Crystal; Symmetry; System; Theory; Remark; Result
Sr0.938Cr0.062O; Fm-3m; chemically disordered alloy; r2SCAN; -; "mixing energy per atom (ΔE_mix) 31.7 meV atom⁻¹; regular-solution coefficient of the mixing energy 1.084 eV per shared site; density 5.01 g/cm³; volume in excess of the Vegard's law prediction 0.8 %"
Cu2ZnSiTe3S; Cm; Zn vacancy; r2SCAN with HSE06 band edges; further charges may be stable; "number of unpaired electrons (q = -1) 1; number of unpaired electrons (q = -2) 0.00"
Ba2LaTi3O9; Cmmm; neutral v_Ba, Ba-rich; r2SCAN+U; -; "formation energy before relaxation 4.41 eV; change in net magnetic moment -2.1 Bohr magnetons"
Ba8AgN2; C2/m; (010) face, terminated by 2 Ba over Ba4AgN2; r2SCAN+rVV10; -; outward shift δz of outer Ba atoms with respect to mid-slab 0.13 Å